Calculated properties

- gas-phase reaction MoO2Br2 + cyclo[NHSiH2NHSiH2] → MoO2(cyclo[NSiH2NHSiH2])Br + HBr, second reactant: a molecular model of a silazane ring of two Si; surface modeled: silicon nitride: PW6B95-D3(BJ)//ωB97X-D3(BJ) (remark: not checked against measurements; a structure keeps a stray imaginary mode) heat of reaction ΔH at 298 K 18.3 kJ/mol
- protolytic elimination of HF from SiF₄ + HCl to form SiClF₃ in the gas phase: r2SCAN-D4//ωB97X-D3(BJ) heat of reaction ΔH at 298 K 57.4 kJ/mol
- gas-phase reaction Si(CH3)2(N(CH3)2)2 + Si(OH)(NH2)3 → Si(CH3)2(N(CH3)2)(OSi(NH2)3) + HN(CH3)2, second reactant: a molecular model of a silanol on nitride; surface modeled: silicon nitride: r2SCAN-D4//ωB97X-D3(BJ) (remark: not checked against measurements) heat of reaction ΔH at 298 K -70.2 kJ/mol
- the gas-phase reaction CH3F → CH3 + F: r2SCAN-D4//PBE0-D3(BJ) (remark: not checked against measurements) ΔH_rxn at 298 K 441.7 kJ/mol
- gas-phase reaction CH3CH(CH3)NCCHNC(CH3)CH3 → CH3C(CH3)NCHCNH + CH3CHCH2: PBE0-D3(BJ) (remark: not checked against measurements) ΔH_rxn at 298 K 96.6 kJ/mol, reaction entropy ΔS at T = 298 K and p = 1 bar 179 J/(mol K)
- gas-phase reaction CdEt2 → CdHEt + C2H4: ωB97M(2)//PBE0-D3(BJ) (remark: not checked against measurements) heat of reaction at 298 K (ΔH, negative if exothermic) 91.5 kJ/mol
- gas-phase reaction Ru(hfac)2(CO)2 → Ru(hfac)2(CO) + CO, hfac: hexafluoroacetylacetonate: optB88-vdW//PBE0-D3(BJ) (remark: the same calculation in ωB97M-V missed its lab check) ΔH_rxn at 298 K 195.2 kJ/mol
- the gas-phase reaction SiH3(NiPr2) + NH3 → SiH2(NH2)(NiPr2) + H2: PBE0-D3(BJ) heat of reaction at 298 K (ΔH, negative if exothermic) -47.7 kJ/mol, reaction entropy ΔSr (298 K, 1 bar) -33 J/(mol K)
- gas-phase reaction Al(C2H5)2(dmap) → Al(dmap) + CH3CH2CH2CH3, dmap: 1-dimethylamino-2-propoxide: RPBE//PBE0-D3(BJ) (remark: not checked against measurements) ΔH_rxn at 298 K 81.0 kJ/mol
- gas-phase reaction MnCp2 + NH3 → MnCp(NH2) + CpH: ωB97M-V//PBE0-D3(BJ) (remark: not checked against measurements; a ground state's spin is unsure) heat of reaction at 298 K (ΔH, negative if exothermic) 79.9 kJ/mol, free energy change ΔG for the reaction at 298 K, 1 bar 75 kJ/mol, free energy change ΔG for the reaction at 500 K, 1 bar 71 kJ/mol, free energy change ΔG for the reaction at 700 K, 1 bar 66 kJ/mol
- the gas-phase oxidative addition RhCl(PF3)2 + HI → RhHClI(PF3)2: ωB97M-V//ωB97X-D3(BJ) (remark: this method missed its lab check on transition metals' reaction enthalpies) heat of reaction ΔH at 298 K -90.2 kJ/mol, ΔG_rxn (100 °C, 1 bar) -33.7 kJ/mol, ΔG_rxn (200 °C, 1 bar) -18.3 kJ/mol, ΔG_rxn (300 °C, 1 bar) -3.0 kJ/mol, ΔG_rxn (400 °C, 1 bar) 12.2 kJ/mol
- gas-phase reaction TeI2 + H2O → TeI(OH) + HI: r2SCAN-D4//PBE0-D3(BJ) (remark: not checked against measurements) heat of reaction at 298 K (ΔH, negative if exothermic) 91.7 kJ/mol
- gas-phase reaction Co(acac)2 → Co(acac)(CH3) + CH3C(O)CHCO, acac: acetylacetonate: r2SCAN-D4//PBE0-D3(BJ) (remark: not checked against measurements) ΔH_rxn at 298 K 301.5 kJ/mol
- the gas-phase protolysis RhF6 + HI → RhF5I + HF: PW6B95-D3(BJ)//ωB97X-D3(BJ) (remark: the same calculation in ωB97M-V missed its lab check on transition metals' reaction enthalpies; spin-contaminated; a ground state's spin is unsure) heat of reaction ΔH at 298 K -168.3 kJ/mol
- gas-phase reaction SiI3OC(CH3)(CHC(CH3)(O)) → CH3C(O)CHCCH2 + SiI3OH: optB88-vdW//PBE0-D3(BJ) (remark: not checked against measurements) ΔH_rxn at 298 K 135.5 kJ/mol
- the gas-phase reaction Cu(Me-amd) → Cu + Me-amd, Me-amd: N,N'-dimethylacetamidinate: r2SCAN-D4//PBE0-D3(BJ) (remark: not checked against measurements) ΔH_rxn at 298 K 248.1 kJ/mol
- the gas-phase oxidative addition Rh(Me-amd)(CO) + Si2H6 → Rh(Me-amd)(SiH3)2(CO), Me-amd: N,N'-dimethylacetamidinate: PW6B95-D3(BJ)//ωB97X-D3(BJ) (remark: the same calculation in ωB97M-V missed its lab check on transition metals' reaction enthalpies; the bond is only partly broken in the product) heat of reaction ΔH at 298 K -201.2 kJ/mol
- gas-phase reaction HfCpCl3 + SiH3OH → Hf(OSiH3)Cl3 + CpH, second reactant: a molecular model of a lone silanol, in its smallest model; surface modeled: silica: ωB97M-V//ωB97X-D3(BJ) (remark: not checked against measurements) heat of reaction ΔH at 298 K 6.4 kJ/mol, ΔG_rxn (100 °C, 1 bar) -0.1 kJ/mol, ΔG_rxn (200 °C, 1 bar) -0.9 kJ/mol, ΔG_rxn (300 °C, 1 bar) -1.6 kJ/mol, ΔG_rxn (400 °C, 1 bar) -2.0 kJ/mol
- bimolecular gas-phase insertion step SiH₂ + ZnCl₂ → Zn(SiH₂Cl)Cl: ωB97M-V//ωB97X-D3(BJ) heat of reaction ΔH at 298 K -220.4 kJ/mol, ΔG_rxn (100 °C, 1 bar) -170.7 kJ/mol, ΔG_rxn (200 °C, 1 bar) -157.0 kJ/mol, ΔG_rxn (300 °C, 1 bar) -143.3 kJ/mol, ΔG_rxn (400 °C, 1 bar) -129.6 kJ/mol
- gas-phase reaction AlMe2(OiPr) + HF → AlMe2F + iPrOH: CCSD(T)//PBE0-D3(BJ) (remark: not checked against measurements) heat of reaction at 298 K (ΔH, negative if exothermic) -49.2 kJ/mol
- gas-phase reaction SiH3(hmds) → SiH2 + SiMe3(NHSiMe3), hmds: bis(trimethylsilyl)amido: PBE0-D3(BJ) (remark: not checked against measurements) heat of reaction at 298 K (ΔH, negative if exothermic) 288.7 kJ/mol, reaction entropy ΔSr (298 K, 1 bar) 170 J/(mol K)
- gas-phase reaction ZnMe2 + H2O → ZnMe(OH) + CH4: r2SCAN-D4//PBE0-D3(BJ) (remark: not checked against measurements) heat of reaction at 298 K (ΔH, negative if exothermic) -68.7 kJ/mol
- gas-phase reaction MoOF3 → MoF3 + O: RPBE//PBE0-D3(BJ) (remark: not checked against measurements) ΔH_rxn at 298 K 613.5 kJ/mol
- gas-phase conversion of TiBr₄ to Ti(SiCl₃)Br₃ via silylation by SiHCl₃ with release of HBr: CCSD(T)//ωB97X-D3(BJ) (remark: not checked against measurements) heat of reaction ΔH at 298 K 158.2 kJ/mol
- gas-phase reaction WO2I2 → WOI2 + O: r2SCAN-D4//PBE0-D3(BJ) (remark: not checked against measurements) ΔH_rxn at 298 K 694.5 kJ/mol
- gas-phase reaction Cu(acac)2 → Cu(acac)(CH3) + CH3C(O)CHCO, acac: acetylacetonate: ωB97M-V//PBE0-D3(BJ) (remark: not checked against measurements) ΔH_rxn at 298 K 258.8 kJ/mol
- gas-phase reaction Se(SiMe3)2 + HF → Se(SiMe3)F + SiHMe3: ωB97M(2)//PBE0-D3(BJ) (remark: not checked against measurements) heat of reaction at 298 K (ΔH, negative if exothermic) 192.7 kJ/mol
- gas-phase reaction Al(NEt2)3 → AlH(NEt2)2 + EtN=CHMe: PBE0-D3(BJ) (remark: not checked against measurements) heat of reaction at 298 K (ΔH, negative if exothermic) 152.3 kJ/mol, reaction entropy ΔSr (298 K, 1 bar) 199 J/(mol K)
- the gas-phase reaction Al(N(CH3)2)Br2 → Al(CH3NCH2)Br2 + H: ωB97M-V//PBE0-D3(BJ) (remark: not checked against measurements) ΔH_rxn at 298 K 383.4 kJ/mol
- gas-phase reaction Te(iPr)2 → TeH(iPr) + propene: CCSD(T)//PBE0-D3(BJ) (remark: not checked against measurements) heat of reaction at 298 K (ΔH, negative if exothermic) 91.6 kJ/mol
- gas-phase formation of SiH₂Cl₂ and SiH₃SiH₂Cl from SiHCl₃ and Si₂H₆ via ligand exchange: ωB97M-V//ωB97X-D3(BJ) (remark: not checked against measurements) heat of reaction ΔH at 298 K 9.0 kJ/mol, ΔG_rxn (100 °C, 1 bar) 1.6 kJ/mol, ΔG_rxn (200 °C, 1 bar) -0.1 kJ/mol, ΔG_rxn (300 °C, 1 bar) -1.8 kJ/mol, ΔG_rxn (400 °C, 1 bar) -3.4 kJ/mol
- gas-phase reaction GaH3 + HF → GaH2F + H2: PBE0-D3(BJ) heat of reaction at 298 K (ΔH, negative if exothermic) -79.1 kJ/mol, reaction entropy ΔSr (298 K, 1 bar) -8 J/(mol K)